First-principles data

ordered Ge1.5Si1.5N4 (C2, no. 5), (001) biaxial strain, ε = +0.8% by DFT-PBEsol → volume 10.6 Å³/atom